{"formula": "K3AuO2", "sg": "Ibam", "xc": "r2SCAN+D3(BJ)", "lowest zone-center optical phonon frequency (negative if imaginary) [1/cm]": 62.50, "⟨ε_∞⟩": 3.492, "isotropically averaged refractive index n(λ → ∞)": 1.869}